First-principles data

compound  space group  system  theory  bond length H-S (at the defect) [Å]
2H-MoS2  P63/mmc  Se on S's site next to interstitial H, 2H polytype, at the measured lattice, charge 0, C1 symmetry  PBEsol  1.446